DFT results

## rhombohedral CoNiCl6 in R-3m
r²SCAN+rVV10 results
total magnetic moment per atom: 0.12 Bohr magnetons per atom